DFT results

With transition-state theory on HSE06-D3(BJ) on r²SCAN+rVV10 geometries, we obtain for a single silicon atom on an unsupported h-BN monolayer missing one boron atom (remark: not checked against measurements; only between two bound sites, not for getting free; leaving the opening costs more; rough, by a factor of ten or more; no tunnelling) a log₁₀ of the rate in s⁻¹ of crossing the membrane's permeation barrier from the landing site (T = 25 °C) of -26.5 and a log₁₀ of the rate in s⁻¹ of crossing the membrane's permeation barrier from the landing site (T = 400 °C) of -4.5.
Calculations on one Ar atom on free-standing monolayer 1H-MoS2 with a vacancy of one Mo and three of its S neighbours (cut from the upper face) with transition-state theory on rev-vdW-DF2 on r²SCAN+rVV10 geometries (remark: not checked against measurements; the defect has reconstructed, with an atom moved to another site; rough, by a factor of ten or more; no tunnelling) yield a base-10 logarithm of the membrane-crossing rate per opening in s⁻¹ from the gas phase at 1 bar and 25 °C of -63.0 and a base-10 logarithm of the membrane-crossing rate per opening in s⁻¹ from the gas phase at 1 bar and 400 °C of -24.4.